| Formula | Symmetry | System | Method | Remark | Result |
|---|---|---|---|---|---|
| α-cristobalite SiO2(101) with a surface OCH3 density of 4.9 nm⁻² | - | etch step (*O)3Si(OCH3) + HF(g) → (*O)3SiF + CH3OH(g) (HF replacing OCH3), 1.63 nm² cell | r²SCAN+rVV10 | - | theoretical HOMO–LUMO gap of the thin slab before the step, including surface states 6.24 eV; theoretical energy gap E_g of the thin slab with its surface states at the transition state 6.19 eV; theoretical band gap E_g of the thin slab after reaction (surface states included, any gas-phase product removed) 6.21 eV |
| polar orthorhombic HfO2 | No. 29 | F atom occupying an O lattice site next to a Mg atom occupying a Hf lattice site (F_O–Mg_Hf), charge 0, spin 1/2, on the O site with 3 Hf at a mean 2.10 Å, about C1 symmetry, nucleus: Mg with 6 O at 2.08 to 2.30 Å and 1 F at 2.33 Å, part of the defect, 2.1 Å from the atom with the most spin | PBEsol on HSE06 geometries | this charge is never the stable one; the electron may be partly the host's own | ²⁵Mg NQCC 8.66 MHz; net spin within the atom's Voronoi cell -0.004 electrons |
| surface step Mo(acac)2* + O* → Mo(acac)* + CH3C(O)2CHC(CH3)O* on the molybdenum (111) surface | - | acac: acetylacetonate | harmonic transition-state theory on r²SCAN+rVV10//rev-vdW-DF2 | the same calculation in rev-vdW-DF2 missed its lab check on barriers | log10(k_f/s⁻¹) at 200 °C, per site at unit coverages -3.5; log10(k_f/s⁻¹) at 300 °C, per site at unit coverages -0.6; log10(k_f/s⁻¹) at 400 °C, per site at unit coverages 1.4; base-10 logarithm of the per-site reverse rate constant in s⁻¹ at 300 °C and unit coverages 4.8 |
| corundum (Al2O3) | - | C atom occupying an Al lattice site next to a Mg atom occupying an Al lattice site (C_Al–Mg_Al), charge +2, spin 1, about C1 symmetry, nucleus: Mg with 6 O at 1.94 to 2.25 Å, part of the defect, 1.97 Å from the atom with the most spin | DD-PBE0 on HSE06 geometries | the sign means little, as η is near 1 | ²⁵Mg NQCC 6.09 MHz |